We ran HSE06 on In13SnP8As4Sb2 in C2 and found that its theoretical widest band gap in the vicinity of the Fermi level is 0.310 eV and its theoretical gap between the highest occupied and lowest unoccupied levels is 0.000 eV.
When Ti_{In} (next to 3 As and 1 Sb) in InAl2As2Sb in Pm (1 in 4) is calculated with HSE12, the theoretical widest band gap in the vicinity of the Fermi level is 1.420 eV, the theoretical gap between the highest occupied and lowest unoccupied levels is 1.420 eV, the total magnetization of the cell is 1 μB and the largest on-site spin moment is 0.912 μB.
When MgCd3Zn2Se6 in P3m1 is calculated with HSE06, the theoretical widest band gap in the vicinity of the Fermi level is 1.802 eV and the theoretical gap between the highest occupied and lowest unoccupied levels is 1.802 eV.
We ran r²SCAN on Lu substituting for Mg in rock-salt MgSe in Fm-3m (1 in 27) and found that its theoretical widest band gap in the vicinity of the Fermi level is 2.528 eV and its theoretical gap between the highest occupied and lowest unoccupied levels is 0.000 eV. In the lab, undoped MgSe (zinc blende, F-43m) shows a band gap of 4.05 eV (300 K).
We ran HSE06+D3 on Cl_{Br} (1-fold site) in niobium oxide tribromide in P-421m (1 in 24) and found that its theoretical widest band gap in the vicinity of the Fermi level is 3.144 eV and its theoretical gap between the highest occupied and lowest unoccupied levels is 3.144 eV.
When NaNbS6 in Cc is calculated with PBEsol, the theoretical widest band gap in the vicinity of the Fermi level is 1.671 eV and the theoretical gap between the highest occupied and lowest unoccupied levels is 1.671 eV.
We ran DD-PBE0 on Au substituting for Si in 2H-SiC in P63mc (2.78% Au) (remark: doubtful: the moment doesn't fit the electron count, so bands are partly filled on this k-mesh) and found that its theoretical widest band gap in the vicinity of the Fermi level is 1.606 eV, its theoretical gap between the highest occupied and lowest unoccupied levels is 0.000 eV, its total magnetization of the cell is 1.499 μB and its largest on-site spin moment is 0.314 μB. Measurements on undoped SiC (2H, P63mc) find a band gap of 3.2 eV.
When a neutral Al-on-Bi antisite in AlBiO4 in Cmmm (24-atom cell) is calculated with HISS, the theoretical widest band gap in the vicinity of the Fermi level is 2.578 eV, the theoretical gap between the highest occupied and lowest unoccupied levels is 2.336 eV, the total magnetization of the cell is 2 μB and the largest on-site spin moment is 0.834 μB.
When Au_{Cr} in BaCrP2O7 in P-1 (1 in 4) is calculated with HSE06, the theoretical widest band gap in the vicinity of the Fermi level is 2.747 eV, the theoretical gap between the highest occupied and lowest unoccupied levels is 2.747 eV, the total magnetization of the cell is 11 μB and the largest on-site spin moment is 3.376 μB.
We ran HSE06 on Br_{S} (5-fold site) in CsLiMgS2 in C2/m (1 in 12) and found that its theoretical widest band gap in the vicinity of the Fermi level is 4.048 eV and its theoretical gap between the highest occupied and lowest unoccupied levels is 0.000 eV.
When Cu_{Mg} (next to 1 S and 3 Se) in MgCdSSe in Cm (1 in 8) is calculated with PBEsol (remark: doubtful: the moment doesn't fit the electron count, so bands are partly filled on this k-mesh), the theoretical widest band gap in the vicinity of the Fermi level is 1.105 eV and the theoretical gap between the highest occupied and lowest unoccupied levels is 0.000 eV.
When a nanosheet of ordered PtS0.75Se1.25 is calculated with PBEsol, the theoretical widest band gap in the vicinity of the Fermi level is 1.417 eV and the theoretical gap between the highest occupied and lowest unoccupied levels is 1.417 eV.